First-principles data

When gaseous SiHEt3⁺ (doublet, cation of: triethylsilane) is calculated with ωB97X-D3(BJ), the largest carbon–silicon–hydrogen bond angle is 115 deg.